With r2SCAN+U+rVV10, we obtain for NiVTcO7 in R-3 a net spin moment of 0.00 μ_B/atom.
With HSE06, we obtain for Ba2 Cs1 H5 I2 Na2 in I4/mmm a theoretical smallest direct gap of 4.17 eV.